DFT results

Compound; Symmetry; System; experiment; Functional; Remark; Result
Ag2Au4CdZn; I4/mmm, #139; -; -; PET-MAD-S 1.6 (machine-learned potential); -; compression modulus 102 GPa
BrClCu; P21/m, #11; keeping the AgBrCl lattice; -; rVV10; -; "mean nearest-neighbour distance 2.430 Å; average distance from the Cu site to its 4 nearest neighbors 2.450 Å"
BaLaCu4; P6/mmm; on the lattice of BaLaZn4; -; r2SCAN+D4; -; DOS within ~0.2 eV of EF 0.547 states/eV per atom
Pd5In2Cu; I4/mmm; -; -; HSE06 hybrid DFT; -; atomic volume 15.7 Å³/atom
La2NiO2; I4/mmm, #139; -; -; PBEsol+DMFT; doubtful: the cell's symmetry or starting geometry may have kept it from a lower structure; "largest lasting magnetic moment of any d shell in the paramagnetic regime 0.752 μ_B; maximum equal-time d-shell moment 1.069 μ_B; mass enhancement m*/m 4.763"
Cl6Fr2In3Tl; Amm2, #38; -; -; r2SCAN meta-GGA; -; ΔEf -1.36 eV per atom
Ca2VAsO7; Cm; +1% uniaxial strain along [100]; -; mBEEF; -; atomic volume 15.1 Å³/atom
CoO2Pd delafossite; -; under biaxial strain of -0.8% in the (10-10) plane; -; PET-OMat-S (machine-learned potential); -; lowest zone-centre optic mode frequency (negative when imaginary) 155.8 cm^-1
CoPdPt2; P-1, #2; -; -; r2SCAN meta-GGA; -; net magnetization 0.77 μB per atom
NbTa2W4; R-3m, #166; -; -; DFT (PBEsol); -; atomic volume 16.4 Å³/atom
Cd4O8SiSn; F-43m, #216; -; -; PET-OMAD-S (machine-learned potential); -; "longitudinal wave velocity of the polycrystalline aggregate 5.417 km s⁻¹; polycrystalline transverse sound velocity 2.366 km s⁻¹; ΘD (elastic) 340.1 K"
Au2Ga2SSe3; Pm, #6; -; -; HSE06+D3; -; computed energy band gap 1.67 eV
CoMn; Pmma, #51; -; -; r2SCAN meta-GGA; -; longest Co–X distance (X = first-shell neighbor) 2.463 Å
AgNTi2Zr; P4/mmm, #123; uniaxial strain ∥ [110]: +2%, transverse dimensions constant; -; HSE06 hybrid DFT; -; lowest zone-centre optic mode frequency (negative when imaginary) 115.6 cm^-1
ClS2TlZr; P21/m, #11; -; -; PET-OMat-S (machine-learned potential); -; atomic volume 27.6 Å³/atom
LiAgS; F-43m; on the lattice of LiAgSe; -; HSEsol; -; computed min. direct gap 1.369 eV
Au2BaNi; R-3m, #166; -; -; DFT (PBEsol); -; "product of resistivity and electron mean free path, averaged over directions 13.69 10⁻¹⁶ Ω m²; product of resistivity and electron mean free path in the ab plane 10.31 10⁻¹⁶ Ω m²; c-axis resistivity–mean free path product 39.78 10⁻¹⁶ Ω m²; Poisson's ratio νH in the Hill approximation 0.319; longitudinal wave velocity of the polycrystalline aggregate 3.087 km s⁻¹; polycrystalline transverse sound velocity 1.593 km s⁻¹"
Hg2Te2Se3S; Cm; +1.5% biaxial strain in the (001) plane, other dimensions held; -; HSE06+D3(BJ); without LO-TO splitting; highest phonon wavenumber at q = 0 (without LO–TO splitting) 317 cm^-1
PbSnTe2; R3m; -2.4% uniaxial strain along [1-100]; -; HSE06 hybrid DFT; -; computed energy band gap 0.54 eV
As4O2SSe3; P1, #1; -; -; rVV10; doubtful: the cell and its end members may not have kept one structure; enthalpy of mixing ΔH_mix from the P1 end members As2OS2 and As2OSe2 10.37 meV/atom
ZrAgZn; P-6m2; -; -; r2SCAN meta-GGA; -; ΔEf -0.18 eV per atom
Al2SrTe4; P4/nbm, #125; under biaxial strain of -1% in the (110) plane; -; MN15; -; computed energy band gap 3.51 eV
Al2O3; Cmc21, #36; under biaxial strain of +2% in the (001) plane; unstrained Al2O3 (sapphire, R-3c): band gap = 8.86 eV (perpendicular orientation); HSE06 hybrid DFT; -; computed min. direct gap 5.832 eV
GaPSc2; Cmcm, #63; under biaxial strain of -1% in the (001) plane; -; r2SCAN meta-GGA; without LO-TO splitting; highest phonon wavenumber at q = 0 (without LO–TO splitting) 381 cm^-1
Al4N3P; P-43m, #215; under biaxial strain of +0.75% in the (001) plane; -; r2SCAN+D3(BJ); doubtful: the gap is so narrow that the bands may be crossed or inverted; computed energy band gap 0.13 eV
K3Rb3S2Se3Te; R3, #146; +1.5% [1-100] uniaxial strain; -; HSE06 hybrid DFT; without LO-TO splitting; highest phonon wavenumber at q = 0 (without LO–TO splitting) 373 cm^-1
AgAlSe2; P3m1, #156; -; AgAlSe2 (chalcopyrite, I-42d): density = 5.07 g/cm³ (X-ray); r2SCAN meta-GGA; -; "theoretical density 5.678 g/cm3; mean nearest-neighbour distance 2.550 Å; lattice parameter a 3.723 Å; unit-cell parameter c 7.135 Å; average first-shell bond length around the Se site 2.633 Å"
HBr phase III; Cmc21; at 0.5 GPa; -; HSE06+D3; -; lowest zone-centre optic mode frequency (negative when imaginary) 42.62 cm^-1
AlGaS2Se; Cm, #8; under biaxial strain of +0.5% in the (100) plane; -; rVV10; without LO-TO splitting; highest phonon wavenumber at q = 0 (without LO–TO splitting) 471 cm^-1
Sb2SeY3; P-3m1, #164; -; -; PET-OMat-S (machine-learned potential); -; lowest zone-centre optic mode frequency (negative when imaginary) 79.48 cm^-1
Co5Ni; P4/mmm, #123; -; -; r2SCAN+rVV10; -; computed energy band gap 0.00 eV
Cu3SnTe4; I-42m, #121; -; -; r2SCAN meta-GGA; -; DOS within ~0.2 eV of EF 0.424 states/eV per atom